First-principles data

ordered Sn0.5Ge0.5Se2 in P2221, 2:2 superlattice | PBEsol | electron effective mass 0.22 electron masses
Ga2SSe2 in I41md | HSE06 | median energy of the optical transitions 6.779 eV